Task: estimate the HSE06@PBE result for trigonal C6 Hf1 Si5 in P3m1.
Answer: computed band gap 1.92 eV